Calculated properties

Q: What does HSE06 give for a Si dangling bond (backed by two C and one O) with added H near the interface of SiO2 on 3C-SiC(001) (0.7 Å into the 3C-SiC from interface 1) (remark: one site in one model; a lower structure may be missing; this method missed its lab check)?
A: The binding energy (positive if bound) relative to interstitial H 3.5 Å into the 3C-SiC (Fermi level at the VBM of 3C-SiC) is 0.61 eV, the binding energy (positive if bound) relative to interstitial H 3.5 Å into the 3C-SiC (Fermi level at mid-gap of 3C-SiC) is 2.83 eV and the binding energy (positive if bound) relative to interstitial H 3.5 Å into the 3C-SiC (Fermi level at the CBM of 3C-SiC) is 3.38 eV.